Computed values

Bi2 F6 O2 (P2$_{1}$/c, #14) by r²SCAN -> avg. Bader charge (Bi) 2.26 e, avg. Bader charge (O) 0.00 e, avg. Bader charge (F) -0.75 e
C$_{12}$H$_{14}$O$_{3}$ (P$\bar{1}$, #2) by r²SCAN+rVV10 -> avg. Bader charge (C) 0.22 e, avg. Bader charge (H) 0.06 e, avg. Bader charge (O) -1.18 e